formula; space group; system; functional; theoretical band gap [eV]
Rh4Sb4SeS3; R3; biaxially strained by +3% in the (0001) plane; SCAN0; 2.06